Within r2SCAN, Ti dissolved in palladium silicide (Pd2Si) [P-62m, no. 189] (chemical potentials bounded by the elemental phases or spontaneous vacancy formation, competing compounds not considered) (remark: this method missed its lab check) is found to have an activation energy for Pd-vacancy-mediated diffusion at equilibrium under Pd-rich conditions, referenced to the most stable site of 4.45 eV and a Si-rich equilibrium activation enthalpy of diffusion via V_Pd, with its most stable site as the zero of energy of 1.79 eV.